Simulation summary

[r2SCAN+rVV10] clean Si(001)-2×1, reaction SiH3Cl(g) → SiH2Cl* + H* (dissociative adsorption; SiH2Cl goes to the Ge atom and H to the Si atom) at the two atoms of one dimer (bare Si and bare Ge), 2.36 nm² cell: length of the new Si-Ge bond in the product = 2.37 Å, length of the new H-Si bond in the product = 1.49 Å
[r2SCAN+rVV10] adsorbate-free Ge(001)-(2×1) strained biaxially by +1.5% in the surface plane, reaction SiH2Cl2(g) → SiH2Cl* + Cl* (dissociative adsorption; the two halves go to facing atoms of two dimer rows) at whichever two nearby dimer atoms give the lowest path (bare Ge and bare Ge), 2.64 nm² slab cell: length of the new Si-Ge bond in the product = 2.38 Å, length of the new Cl-Ge bond in the product = 2.22 Å